crystal, symmetry, system, functional, remark, result
Zr7WP16O56, P-1, -, PBE0, the magnetic order is undecided, largest atomic magnetic moment 0.92 μB; net magnetization 0.02 T
ordered MgTe0.5Se0.5, R3m, bismuth at the tellurium position, "r2SCAN+rVV10, against HSE06's band edges", -, donor ionisation energy (EC − ED) 2.00 eV; acceptor level position above Ev 1.52 eV; deepest defect level measured from the nearest band edge 1.11 eV; photon energy ħω_max at the maximum of the defect emission band 1.09 eV; classical barrier for nonradiative carrier capture 0.69 eV
GaCoMn, I4mm, NM calculation, r2SCAN, -, calculated density 8.99 g cm⁻³; cohesive energy 3.39 eV/atom; density of states at the Fermi level 1.29 per eV per atom
Cu2PbSiS4, P3221, -, PBEsol, -, bulk modulus B0 66 GPa
In2SeS2, I41/amd, NM calculation, r2SCAN, -, calculated band gap Eg 1.3 eV
(001) Pb2SrO3 surface, Pnma, -, r2SCAN, -, E_surf 0.3 J m⁻²
CuC2H4SI, P4/n, -, r2SCAN+rVV10, -, atomic volume 14 A^3/atom
V5Ge2B, I4/mcm, -, r2SCAN, -, modulus of rigidity 124 GPa; Young's modulus E 309 GPa